Task: estimate the r2SCAN result for MoCo2 (space group Cmcm).
Answer: net moment 0.0 μB per atom

Q: What does r2SCAN give for AuCr4Se8 (space group F-43m)?
A: The net moment is 0.8 μB per atom.